{"compound": "LaAlO3 with the perovskite structure", "system": "stress-free, space group Imma, pseudocubic axes a ≤ b ≤ c", "method": "r2SCAN+rVV10", "remark": "its symmetry isn't settled", "lattice constant a [Å]": 3.775, "lattice constant b [Å]": 3.784, "lattice constant c [Å]": 3.784, "volume per formula unit [Å³]": 54.04}